Simulation summary

When trigonal SrMgSbH in P3m1, #156 is calculated with PBEsol, the static dielectric constant ε0 is 19.

We ran PET-OMat-S+D3(BJ) (machine-learned potential) on Sr2PtSe in R-3m and found that its VRH shear modulus G is 24.91 GPa, its E_Hill is 63.04 GPa, its elastic modulus C11 is 76.26 GPa, its elastic modulus C12 is 24.89 GPa, its elastic modulus C13 is 32.42 GPa and its elastic modulus C33 is 71.43 GPa.